Computed values

Task: estimate the r2SCAN+rVV10 result for a shorted metal-insulator-metal capacitor with RhAl(110) electrodes and a wurtzite AlN(0001) dielectric (8 cation planes thick, CsCl-type RhAl strained to fit the film, abrupt single-domain model, polarized from bottom to top, with one N vacancy in the outermost layer at the bottom interface, one per 83 Å², neutral cell, planes counted from the interface that the polarization points away from) (remark: not checked against measurements; the electrode is strained by up to 6.4%; an electrode reconstructed).
Answer: defect-induced band shift in cation layer 1 with respect to the Fermi level -0.15 eV, defect-induced band shift in cation layer 2 with respect to the Fermi level -0.08 eV, defect-induced band shift in cation layer 3 with respect to the Fermi level -0.06 eV, defect-induced band shift in cation layer 4 with respect to the Fermi level -0.05 eV, defect-induced band shift in cation layer 5 with respect to the Fermi level -0.03 eV and defect-induced band shift in cation layer 6 with respect to the Fermi level -0.02 eV